DFT results

r²SCAN ΔSCF gives Sr on Hf's site next to interstitial H in monoclinic HfO2 (P21/c) (charge -1, atom: Hf with 7 O at 2.08 to 2.18 Å and 1 H at 2.36 Å, 2.4 Å from the defect) (remark: such values missed their lab check, which had only other elements; the frozen core may make Hf's shifts 10 to 20% too large) a core-level Hf 4f binding-energy shift (relative to the perfect crystal) of 0.00 eV, an initial-state part of the Hf 4f shift (relative to the perfect crystal) of 0.00 eV and a final-state (screening) part of the Hf 4f shift (relative to the perfect crystal) of 0.00 eV.

HSE06 ΔSCF gives a Hf atom (bonded to 6 O at 1.99 to 2.24 Å; 2.1 Å from the defect's centre; 1.1 Å into the monoclinic HfO2 from the interface) at an O vacancy (charge +2; 0.6 Å into the amorphous SiO2 from the interface) in a stack of (001)-oriented monoclinic HfO2 on amorphous SiO2 (remark: atoms' shifts narrowly missed their lab check; one small model of the interface; the frozen core made Hf's shifts 21% too large in test molecules) a core-level Hf 4f binding-energy shift (relative to the same atom without the defect) of 0.96 eV.

r²SCAN ΔSCF on HSE06 geometries predicts that a Hf atom (bonded to 7 O at 2.05 to 2.60 Å and 1 Cl at 2.52 Å; bonded to the added Cl; 0.8 Å into the orthorhombic Hf0.5Zr0.5O2 from the interface) at an O vacancy with added Cl (charge -1; 0.6 Å into the orthorhombic Hf0.5Zr0.5O2 from the interface) in a stack of o-phase Hf0.5Zr0.5O2(100) on an amorphous SiO2 layer (remark: atoms' shifts narrowly missed their lab check; one small model of the interface; the alloy is an ordered stand-in; the frozen core made Hf's shifts 21% too large in test molecules) has a core-level Hf 4f binding-energy shift (relative to the mean line inside the orthorhombic Hf0.5Zr0.5O2 without the defect) of -0.14 eV.

r²SCAN ΔSCF on HSE06 geometries gives a Hf atom (bonded to 8 O at 1.99 to 2.49 Å; 2.0 Å from the defect's centre; 5.3 Å into the amorphous HfO2 from the interface) at an O vacancy (charge +2; 3.7 Å into the amorphous HfO2 from the interface) in a stack of amorphous HfO2 on amorphous InGaZnO4 (remark: atoms' shifts narrowly missed their lab check; one small model of the interface; includes a wider rearrangement of the stack; the frozen core made Hf's shifts 21% too large in test molecules) a core-level Hf 4f binding-energy shift (relative to the mean line inside the amorphous HfO2 without the defect) of 0.46 eV.

r²SCAN ΔSCF on HSE06 geometries predicts that a Hf atom (bonded to 6 O at 2.04 to 2.22 Å; 5.2 Å from the defect's centre; at the interface) at an O vacancy with added N (charge +4; spin moment 1 μB; at the interface) in a stack of amorphous HfO2 on amorphous InGa3Zn2O8 (remark: atoms' shifts narrowly missed their lab check; one small model of the interface; the mean of any spin-split line; includes a wider rearrangement of the stack; atoms move off their sites; the frozen core made Hf's shifts 21% too large in test molecules) has a core-level Hf 4f binding-energy shift (relative to the mean line inside the amorphous HfO2 without the defect) of 0.43 eV.

PBEsol ΔSCF on r²SCAN geometries predicts that a La_{Zr}-F_{O} pair in ordered Hf0.5Zr0.5O2 (Pc) (polar orthorhombic phase, Hf and Zr in alternate (001) planes, charge 0, on the O site with 2 Zr at 2.04 to 2.16 Å and 1 Hf at 2.13 Å, atom: Hf with 6 O at 2.04 to 2.29 Å and 1 F at 2.11 Å, 2.1 Å from the defect) (remark: such values missed their lab check, which had only other elements; the frozen core may make Hf's shifts 10 to 20% too large) has a core-level Hf 4f binding-energy shift (relative to the perfect crystal) of 0.13 eV.